Crystal	System	Method	Remark	Standard Gibbs energy change at 25 °C [kJ/mol]
the aqueous conversion of [Ni(NO3)3(H2O)3]⁻ (octahedral, triplet, ligand bound by 3 O) to [Ni(NO3)3(H2O)]⁻ (octahedral, triplet, ligand bound by 5 O)	balanced by liquid water; ligand, in any protonation state: nitrate	PBE0-D3(BJ)/SMD//B3LYP-D4 with no outer waters	not checked against measurements	7.6
the aqueous conversion of C2H5O7P2³⁻ (singlet, closed by a hydrogen bond from an acidic OH to another of its oxygens, protonated at alcohol O and phosphoryl O) to C2H5O7P2³⁻ (singlet, protonated at alcohol O and phosphoryl O)	ligand, in any protonation state: 1-hydroxyethane-1,1-diphosphonate	ωB97M-V/SMD//B3LYP-D4 with 12 explicit outer waters and a learned potential's vibrations	not checked against measurements; unsure by about 10 kJ/mol	17.0
aqueous conversion of [Ru(C6H4O2)(H2O)4] (octahedral, singlet, ligand bound by 2 phenolic O) to [Ru(C6H5O2)(OH)(H2O)4] (octahedral, singlet, ligand bound by 1 phenolic O, protonated at phenolic O)	balanced by liquid water; ligand, in any protonation state: catecholate	LC-ωPBE-D3(BJ)/SMD//B3LYP-D4 with no outer waters	not checked against measurements	32.9
aqueous conversion of [Zn(C2H7NO)(OH)(H2O)]⁺ (tetrahedral, singlet, ligand bound by 1 alcohol OH and 1 amine N, protonated at coordinated alcohol O) to [Zn(C2H7NO)(OH)(H2O)3]⁺ (square pyramidal, singlet, ligand bound by 1 amine N, protonated at alcohol O)	balanced by liquid water; ligand, in any protonation state: ethanolamine	ωB97M-V/SMD//B3LYP-D4 with 12 explicit outer waters and a learned potential's vibrations	not checked against measurements; unsure by about 10 kJ/mol	3.0
aqueous conversion of [Sn(SO4)(H2O)3] (distorted seesaw, singlet, ligand bound by 1 sulfuryl O) to [Sn(SO4)(H2O)2] (trigonal pyramidal, singlet, ligand bound by 1 sulfuryl O)	balanced by liquid water; ligand, in any protonation state: sulfate	LC-ωPBE-D3(BJ)/SMD//B3LYP-D4 with no outer waters	not checked against measurements	-2.0
the aqueous conversion of [Co(C4H5O6)(H2O)4]⁺ (octahedral, quartet, ligand bound by 1 alcohol OH and 1 carboxyl O, protonated at alcohol O, carboxyl O and coordinated alcohol O) to [Co(C4H5O6)(H2O)5]⁺ (octahedral, quartet, ligand bound by 1 carboxyl O, protonated at alcohol O ×2 and carboxyl O)	balanced by liquid water; ligand, in any protonation state: L-tartrate	ωB97M-V/SMD//B3LYP-D4 with 12 explicit outer waters and a learned potential's vibrations	not checked against measurements; unsure by about 10 kJ/mol	18.0
aqueous conversion of [Ce(OH)2(H2O)5]⁺ (distorted capped trigonal prismatic, doublet) to [Ce(OH)2(H2O)3]⁺ (square pyramidal, doublet)	atom balance closed with H2O(liq)	LC-ωPBE-D3(BJ)/SMD//B3LYP-D4 with no outer waters	not checked against measurements	-7.5
aqueous conversion of [Cu(NH3)3(H2O)2]²⁺ (square pyramidal, doublet) to [Cu(NH3)3(H2O)3]²⁺ (octahedral, doublet)	atom balance closed with H2O(liq)	PBE0-D3(BJ)/SMD//B3LYP-D4 with no outer waters	not checked against measurements	4.3